At the HISS level, an As dangling bond (backed by two Ga and one As) near the interface of Al2O3 on As-terminated GaAs(001) (1.6 Å into the GaAs from interface 2, the lower As-terminated (001) face of GaAs against Al2O3, total charge 0, reaction: As-H → H in one of that atom's back bonds) (remark: one path at one site in one model; the bonds that change differ from those named; not checked against measurements) shows an energy of the transition state relative to the neutral passivated site alone of 1.04 eV and an energy of the final state relative to the neutral passivated site alone of -0.34 eV.